Formula & Symmetry & Case & Functional & Remark & Result \\
\hline
beta-gallium oxide & - & N-N pair ($\mathrm{N_{O}}$–$\mathrm{N_{O}}$), charge -1, spin 1/2, on the O site with 3 Ga at a mean 1.87 Å and the O site with 3 Ga at a mean 1.87 Å, about C2h symmetry, nucleus: Ga with 1 N at 1.90 Å and 5 O at 1.97 to 2.15 Å, 1.9 Å from the atom with the most spin, mean of 2 alike & DD-PBE0 on HSE06 geometries & this charge is never the stable one & ⁶⁹Ga nuclear quadrupole coupling eQV_zz/h -35.7 MHz; integrated spin magnetization in the atom's Voronoi volume -0.001 electrons \\
InGaZnO$_{4}$ (IGZO) & P2/m, No. 10 & N-Sn pair ($\mathrm{N_{O}}$–$\mathrm{Sn_{Ga}}$), Ga and Zn ordered in rows, charge +1, spin 1/2, on the O site with 2 Ga and 2 Zn at a mean 2.03 Å, about C1 symmetry, nucleus: Ga with 4 O at 1.86 to 2.23 Å and 1 N at 1.92 Å, 1.92 Å from the atom with the most spin & HSE06 & - & ⁶⁹Ga nuclear quadrupole coupling eQV_zz/h 17.9 MHz; EFG asymmetry parameter η 0.19; integrated spin magnetization in the atom's Voronoi volume -0.008 electrons; site-projected net spin of s character (PAW sphere) -0.006 electrons; l = 1 component of the spin population in the atom's PAW sphere -0.009 electrons; N$_{d}$↑ − N$_{d}$↓ in the atom's PAW sphere 0.003 electrons \\
wurtzite gallium nitride & - & Fe-vacancy pair ($\mathrm{Fe_{Ga}}$–$\mathrm{V_{Ga}}$), charge -2, spin 3, about C1 symmetry, nucleus: Ga with 4 N at 1.93 to 1.95 Å, 3.21 Å from the atom with the most spin & HSE06 & - & ⁶⁹Ga nuclear quadrupole coupling eQV_zz/h -4.07 MHz; EFG asymmetry parameter η 0.30; integrated spin magnetization in the atom's Voronoi volume 0.008 electrons; site-projected net spin of s character (PAW sphere) 0.002 electrons; l = 1 component of the spin population in the atom's PAW sphere 0.004 electrons; N$_{d}$↑ − N$_{d}$↓ in the atom's PAW sphere 0.003 electrons \\